Computed values

| Compound | Space group | Case | Method | Remark | Result | experiment |
|---|---|---|---|---|---|---|
| monoclinic TaMoO4 | Pm | sheet, number of layers: 2 | rSCAN | - | work function 7.56 eV | - |
| tetragonal Mg2SnSiN4(100) surface | I-4 | film thickness 11.8 Å | PBEsol | - | electron affinity 5.08 eV | - |
| orthorhombic MgInGaO4 | Imma | - | LDA | doubtful: it includes the strain energy of another functional's geometry | energy of mixing from MgGa2O4 and MgIn2O4 in the Fd-3m structure 29.36 meV/atom | - |
| tetragonal LiLaSb2(100) surface | P4/nmm | film thickness 6.5 Å | SevenNet-0 (machine-learned potential) | - | surface energy 0.78 J/m² | - |
| tetragonal Tl2NiSnTe4(100) surface | I-42m | film thickness 12.5 Å | PET-OMat-S (machine-learned potential) | - | surface energy 0.10 J/m² | - |
| 2H-aluminum phosphide(11-20) surface | - | film thickness 9.7 Å | LDA | - | ionization potential 5.75 eV | - |
| tetragonal CoNiSi4(100) surface | P4/nmm | film thickness 7.5 Å | LDA | - | work function 5.18 eV | - |
| Sn3PbSe2Te2 | I4/mmm | - | LDA | - | highest zone-centre vibration of the computed cell 116.2 cm⁻¹ | - |
| rutile-type silica(001) surface | - | film thickness 5.4 Å | PBEsol | - | electron affinity 3.69 eV | SiO2 (amorphous): electron affinity = 0.9 eV (298 K) |
| monoclinic TiPtNi2Si4 | Pm | - | r²SCAN+rVV10 | - | density of states within about 0.4 eV of the Fermi level 0.507 states/eV per atom | - |
| tetragonal indium (In) | I4/mmm | - | r2SCAN | - | density of states within about 0.2 eV of the Fermi level 0.422 states/eV per atom; mean Fermi velocity 15.79 10⁵ m/s | - |
| pyrite-type palladium diselenide | - | Sb at the Se position, 1 out of 16 | r2SCAN | - | lattice constant a 6.258 Å; mean distance from the doped site to its 4 nearest neighbours 2.632 Å; change in volume per atom 0.973 % | - |